## La3Co2Sn7 (space group Cmmm), (010) surface, ending in 2 Sn over Co and, on the other side, ending in LaSn over 2 Sn
r2SCAN results
average surface formation energy: 0.91 J/m²
mean tensile surface stress averaged over in-plane directions: 0.2 N/m